Simulation summary

Calculations on a Zr atom (bonded to 6 O at 2.01 to 2.47 Å; 4.5 Å from the defect's centre; 6.1 Å into the amorphous Hf0.5Zr0.5O2 from the interface) at interstitial H (charge -1; 3.0 Å into the amorphous Hf0.5Zr0.5O2 from the interface) in a stack of amorphous Hf0.5Zr0.5O2 on amorphous SiO2 with HSE06 ΔSCF (remark: atoms' shifts narrowly missed their lab check; one small model of the interface) yield a Zr 3d core-level shift with respect to the mean binding energy in the interior of a-Hf0.5Zr0.5O2 without the defect of 0.13 eV.
Calculations on SiC in F-43m (uniaxial strain εzz, z ⊥ (110), εxx = εyy = εxy = 0) with r2SCAN yield a ΔV/V0 at 18% tensile strain of 18.0 %, a ΔV/V0 at 21% tensile strain of 21.0 %, a ΔV/V0 at 24% tensile strain of 24.0 %, a ΔV/V0 at 27% tensile strain of 27.0 %, a ΔV/V0 at 30% tensile strain of 30.0 % and a ΔV/V0 at 33% tensile strain of 33.0 %.
With r2SCAN ΔSCF, we obtain for the O atom (of those within 4 Å) whose 1s level changes most at an O vacancy holding one H (charge +1) in a-InZnO (In:Zn = 1:2) (remark: not checked against measurements; a learned potential made the glass; without the cell's charged background, about 0.2 eV higher per unit of positive charge; some sites include a lasting rearrangement of the glass) a site-averaged O 1s CLS (21 sites, site BE minus mean O BE in the defect-free film) of 0.06 eV, a XPS binding-energy shift of O 1s from the oxygen average in the defect-free film (lowest value among 21 sites) of -0.88 eV, a maximum ΔEB(O 1s) over 21 sites, referenced to the mean for O in the defect-free film of 0.40 eV, a mean O 1s binding-energy shift of the 4 sites coordinated by 2 In and 1 Zn, referenced to the mean for O in the defect-free film of -0.16 eV, a mean O 1s binding-energy shift of the 7 sites coordinated by 2 In and 2 Zn, referenced to the mean for O in the defect-free film of 0.08 eV and a mean O 1s binding-energy shift of the 5 sites coordinated by 1 In and 3 Zn, referenced to the mean for O in the defect-free film of 0.23 eV.
Calculations on the reaction Si-C + H2S → Si-SH + H-C of one molecule with one Si-C bond in amorphous Si-O-C network in which 9% of the atoms are C and none are H (model stoichiometry Si42C10O64) (attack at Si bearing 3 O and 1 C, at one 1.94 Å bond selected for a low-energy TS, leaving C attached to 4 Si with its other bonds at 106°, 110° and 114° to this one) with r2SCAN on r2SCAN+rVV10 geometries (remark: the same calculation in r2SCAN+rVV10 missed its lab check on reaction energies; the glass is a bond-switching model) yield an energy of reaction from the separated gas molecule and glass, negative when energetically favored of 0.01 eV.
Calculations on the dissociation step cyclo[C(CH2CH3)(SiH2)CHCHCHCH]_ads → CpEt_ads + SiH2_ads on the CoSi2(110) slab with Co and Si in its terminating layer with rev-vdW-DF2 yield a C-Si separation at the saddle point for the dissociating bond of 2.38 Å, a magnitude of the imaginary vibrational wavenumber at the saddle point, slab kept rigid of 107 cm-1, a net QTAIM charge on the adsorbate in the transition state of 0.03 e and a change in forward activation energy on including zero-point energy of -0.04 eV.
Calculations on a gold substitutional on aluminum in 2H-AlN (charge 0, spin 1, about C1 symmetry, nucleus: Au with 4 N at 2.11 to 2.18 Å, part of the defect and with the most spin) with HSE06 (remark: transition-metal guests' couplings missed their lab check; the orbital term is left out, and may be large) yield a principal component of the ¹⁹⁷Au HFC tensor with the smallest absolute value of -94.1 MHz, a principal component of the ¹⁹⁷Au HFC tensor with the middle absolute value of -102 MHz, a ¹⁹⁷Au principal hyperfine coupling constant of largest magnitude of -116 MHz and a core-polarization contribution to the isotropic ¹⁹⁷Au hyperfine coupling of -45.5 MHz.
Calculations on an ordered monolayer of the thiol C4H10S (R-SH → RS* + ½ H2, R = butyl) on (10-10) face of bare ruthenium (molecular coverage 4.36 nm⁻², 1 per periodic cell) with rev-vdW-DF2 (remark: not checked against measurements) yield an energy change per molecule on reaction of the gas with the uncoated surface (negative if energy is released) of -2.67 eV, a SAM formation energy per area vs the unfunctionalized surface and gas-phase precursor (favorable when negative) of -11.6 eV/nm² and a work function of the bare surface of 5.10 eV.
Calculations on a native aluminum interstitial in sapphire (Al2O3) (charge -1, C1 symmetry, atom: the defect's Al, with 3 O and 2 Al as neighbours) with HSE06 at r2SCAN's lattice (remark: the structure may be metastable in r2SCAN) yield an ωE (stiffest axis, all other atoms clamped) of 528 cm-1.
With HSE06 on r2SCAN geometries, we obtain for an In atom (bonded to 5 O; 3.52 Å from the defect) at an O vacancy (charge +2; the missing O was bonded to 2 In and 2 Zn; nearest metals Zn at 2.1 Å, In at 2.4 Å, Zn at 2.5 Å, In at 2.7 Å and In at 3.2 Å) in a-InZnO (In:Zn = 2:1) (remark: such values missed their lab check, which had only other elements; a learned potential made the glass) a ¹¹⁵In C_Q of 211 MHz.
With PBEsol on r2SCAN+rVV10 geometries, we obtain for a free-standing Hf0.5Zr0.5O2 slab (parent phase: monoclinic P21/c, orientation: (001), cation layers: 6) (2×1 lateral cell, Hf and Zr alternating plane by plane, bare surfaces, 2 Sm on Hf sites and 1 O vacancy per 53 Å² cell, dopants in the second cation layer in from the face with the lower vacuum level before doping) (remark: not checked against measurements) a solution energy of Sm taking up bixbyite Sm2O3 and giving off monoclinic HfO2 of 0.513 eV per Sm and a doping-induced shift in the vacuum-level offset (high-E_vac side minus low-E_vac side, as assigned before doping) of 0.64 eV.
Calculations on an F atom (bonded to Si of the surface; F-surface Si 1.62 Å) of reacted XeF2 (split into Xe (with no bond to the surface) and 2 × F (on Si)) on pristine Si0.5Ge0.5(100) with buckled dimers in a p(2×2) arrangement (0.82 nm⁻² coverage) with PBEsol ΔSCF on r2SCAN+rVV10 geometries (remark: its lab check passed, but had no case like this; one random arrangement of the alloy; other products may be lower) yield a binding energy Eb of the fluorine 1s level with respect to the vacuum level of the surface without adsorbates (calibrated to one measured line) of 690.01 eV.
With r2SCAN+rVV10, we obtain for a free-standing (111) film of 5 cation layers cut from cubic (Fm-3m) HfO2 (with 4 H2O taken up on each face per 44 Å² cell) (remark: not checked against measurements; the film left that phase as it relaxed, and what it became depends on the search) a surface excess stress per side of the slab, parallel to the 7.13 Å cell axis (negative if compressive) of -0.94 N/m, an excess stress per surface transverse to the 7.13 Å cell edge (positive values tensile) of 0.40 N/m and an excess shear stress abs(σ12) per slab surface (axis 1 along the 7.13 Å lattice vector) of 0.00 N/m.
With r2SCAN+rVV10, we obtain for the etch step (*Si)2(*SiH)Si(NH2) + HF(g) + H2O(g) → (*Si)2SiF(NH2) + *SiH2 + H2O(g) (HF breaking the Si-Si dimer bond, with H2O as the proton's relay) on Si(100)-2×1 with each dimer capped by one NH2 and one H and all NH2 aligned along one side of the row (lateral cell size: 1.18 nm²) (remark: not checked against measurements) a pre-reaction coadsorption energy of the two molecules (negative values indicate binding) of -1.44 eV.
Calculations on the reaction GeCl4(g) → GeCl3* + Cl* (dissociative adsorption; GeCl3 goes to the Sn atom and Cl to the Ge atom) at neighbouring atoms of two dimers in one row (bare Ge and bare Sn) on otherwise H-covered Ge(001)-2×1 (2.56 nm² cell) with transition-state theory on r2SCAN+rVV10 (remark: this method missed its lab check on barriers; a lower path may exist) yield a decadic logarithm of the rate per available site in 1/s, from the gas phase over the barrier, at 1 Torr and 300 °C of 2.1, a decadic logarithm of the rate per available site in 1/s, from the gas phase over the barrier, at 1 Torr and 400 °C of 2.0, a decadic logarithm of the rate per available site in 1/s, from the gas phase over the barrier, at 1 Torr and 500 °C of 2.0, a log10(k/s⁻¹) from the adsorbed state at 300 °C of 9.5, a log10(k/s⁻¹) from the adsorbed state at 400 °C of 9.9 and a log10(k/s⁻¹) from the adsorbed state at 500 °C of 10.2.
With r2SCAN-D4//ωB97X-D3(BJ), we obtain for the GeH3⁺ + hmds + 2 e⁻ channel of gas-phase electron-impact ionization of GeH3(hmds) (hmds: bis(trimethylsilyl)amido) (remark: not checked against measurements) a thermochemical onset at 0 K of 11.64 eV.
With optB88-vdW//rev-vdW-DF2, we obtain for the reaction Rh(cod)(Cp)* + O* → Rh(cod)* + cyclo[CH(O)CHCHCHCH]* on Rh(100) (cod: 1,5-cyclooctadiene) (remark: this method puts whole depositions too far uphill) a reaction energy with each species adsorbed separately of -1.79 eV.